{"formula": "(0001)-oriented wurtzite Al0.67Sc0.33N between short-circuited titanium-terminated TiN(111) electrodes", "case": "8 cation planes thick, ordered alloy with zigzag chains of the rarer cation, rock-salt TiN strained to fit the film, abrupt single-domain model, with 1/3 N removed and 1/3 O added for each outermost cation at its top interface, polarized away from the top interface", "xc": "RPBE on r²SCAN+rVV10 geometries", "remark": "not checked against measurements; the electrode is strained by up to 5.6%", "Φn(top interface) − Φn(stoichiometric top interface) [eV]": -0.31}